compound & symmetry & case & method & remark & result \\
\hline
gas-phase reaction Te(NEtMe)2 + H2O → Te(NEtMe)(OH) + HNEtMe & - & - & r2SCAN-D4//PBE0-D3(BJ) & not checked against measurements; the barrier from the reactants' complex may be much higher & enthalpy of activation, ΔH‡, at T = 298 K for a single step, with separated reactants as the zero of enthalpy 14.8 kJ/mol \\
baddeleyite-type hafnium oxide & - & defect pair of Ti at the Hf position and a H interstitial defect (Ti_Hf–H_i), charge 0, spin 1/2, about C1 symmetry, nucleus: Ti with 7 O at 2.08 to 2.20 Å and 1 H at 2.20 Å, part of the defect and with the most spin & r2SCAN on HSE06 geometries & transition-metal guests' couplings missed their lab check; the orbital term is left out, and may be large; in a test radical the isotropic part was over 25% off the all-electron value & ⁴⁷Ti anisotropic hyperfine coupling b (A∥ = a + 2b) 16.1 MHz \\
a-Ga2O3 & - & Ga atom (bonded to 5 O; 3.69 Å from the defect) at an O vacancy (charge +2; the missing O was bonded to 3 Ga; nearest metals Ga at 2.0 Å, Ga at 2.1 Å, Ga at 2.7 Å, Ga at 3.0 Å and Ga at 3.0 Å) & DFT (r2SCAN) & such values missed their lab check; a learned potential made the glass & ⁷¹Ga quadrupole coupling constant (C_Q) 19.3 MHz; quadrupolar asymmetry 0.81 \\
a regular O atom near the interface of amorphous SiO2 on amorphous InGaZnO4 & - & 4.2 Å into the amorphous InGaZnO4 from interface 1, total charge +1, reaction: O-H → H on another O, sought towards the channel's middle & DFT (r2SCAN) & one path at one site in one model; the reactants have a lower arrangement; only H's modes are counted, with one too many at the saddle; not checked against measurements & ZPE correction to the forward barrier (H) -0.124 eV; ZPE correction to E_a,fwd with D in place of H -0.088 eV; zero-point correction to the reverse barrier with hydrogen -0.121 eV; zero-point vibrational energy correction to the reverse activation barrier, deuterium isotope -0.085 eV; reaction ZPE change, products minus reactants, with ¹H -0.004 eV; change in reaction energy due to zero-point energy, deuterated -0.003 eV \\
Co self-adatom on Co(0001) with 25 at.% Zn in the outermost layer & - & - & RPBE & not checked against measurements; the added element's arrangement is assumed & hopping diffusion barrier E_hop along the lowest-barrier direction 0.780 eV \\
Ge-substituted anatase TiO2 (3 Ge on Ti sites per 8 formula units) & - & one quasi-random cell, stress-free, space group P2, the ideal anatase cell's axes a ≤ b, single domain at 0 K and fixed strain & DFT-LDA & the same calculation in r2SCAN+rVV10 missed its lab check & ΔD/(ε_0 ΔE) along b between E = ±1 MV/cm 25.4; change in polarization along b on applying 1 MV/cm 2.16 μC/cm²; W_st (1 MV/cm, E ∥ b) 1.08 J/cm³ \\
quartz (silica) & P3_221 & Ag interstitial defect (Ag_i), in its lowest form at each charge & DFT (r2SCAN) & a doubtful state; not checked against measurements & charge-state -1 relaxation volume, Fermi level pinned to the valence band edge 44.8 Å³; trace of the relaxation volume tensor for q = -1, E_F at the CBM 29.9 Å³; slope of defect formation energy vs. (001) biaxial tensile strain, charge state -1, Fermi level at VBM -190 meV/%; lowest slope of formation energy vs. tensile strain among defect orientations, uniaxial stress along [100], charge -1, Fermi level at the valence band maximum -115 meV/%; max. dE_f/dε over orientations (uniaxial stress ∥ [100], tensile ε > 0, q = -1, E_F = E_VBM) -21 meV/% \\
gas-phase reaction FeCpH(CO)2 → FeCpH(CO) + CO & - & - & a collision-limit estimate on CCSD(T)//PBE0-D3(BJ) & not checked against measurements; a large T1 diagnostic & upper-limit estimate of log10(k_∞ / s⁻¹) at T = 200 °C -3.3; upper-limit estimate of log10(k_∞ / s⁻¹) at T = 300 °C 0.6; upper-limit estimate of log10(k_∞ / s⁻¹) at T = 400 °C 3.4 \\
SiF2I2 adsorbed at the (011) face of IrSi with Si termination (axis convention b < a < c) & - & - & r2SCAN+rVV10//rev-vdW-DF2 & the same calculation in rev-vdW-DF2 missed its lab check on binding energies & harmonic free energy of adsorption at 10 Pa and 200 °C 0.60 eV; harmonic free energy of adsorption at 10 Pa and 300 °C 0.86 eV; harmonic free energy of adsorption at 10 Pa and 400 °C 1.11 eV \\
thermal ALD of TiSi2 on Si-terminated C49-TiSi2(021) (axes a < c < b) from TiCl4, then SiH4, then H2 & - & doses: 10 Pa for 2 s then 100 Pa for 10 s then 100 Pa for 10 s, with 5 s purges & a mean-field microkinetic model on rev-vdW-DF2 (worse than guessing on published processes) & this model missed its lab check; some by-products' volatility is assumed; self-limited growth & net areal density of Si atoms added per cycle at 300 °C 0.93 atoms/nm²; net areal density of Ti atoms added per cycle at 300 °C 0.47 atoms/nm²; net areal density of Si atoms added per cycle at 400 °C 5.0 atoms/nm²; net areal density of Ti atoms added per cycle at 400 °C 2.5 atoms/nm² \\
indium phosphide (InP) & F-43m & (111) intrinsic stacking fault, under 3% compressive strain along the plane's normal, counting the work against that constant stress, repeated every 46 Å & HSE06 on r2SCAN geometries & not checked against measurements & calculated energy gap E_g of the pristine crystal (no fault) 1.378 eV \\
atomic oxygen on the bare ZrN(100) surface & - & coverage 0.73 per nm² & RPBE & the same calculation in r2SCAN+rVV10 missed its lab check; the program warned about an electronic state; a bond of the surface opens & adsorption energy (negative if bound) -6.20 eV; binding energy relative to ½ O2 (negative = more stable than ½ O2) -3.30 eV \\